4H-SiC was studied in G₀W₀@r2SCAN, where its p-type Fermi surface complexity factor N_v*K* from G0W0 equals 2.0, its single-shot GW effective mass of holes in the lightest direction equals 1.24 m_0, its G0W0 hole effective mass along the heaviest direction equals 1.25 m_0, its assured hole complexity factor (G0W0) equals 2.0 and its assured G0W0 hole DOS effective mass equals 2.00 m_0.